Calculated properties

At the DFT (PBEsol) level, the (010) face of Au3GaSn (P2_1/m) (t_film = 4.2 Å) shows a density of states N(E) averaged over approximately E_F ± 0.2 eV of 0.428 states/eV per atom.
According to DFT (LDA), Nb5Ge (Cmmm) (remark: doubtful: it includes the strain energy of another functional's geometry) has a heat of formation of -0.16 eV atom⁻¹.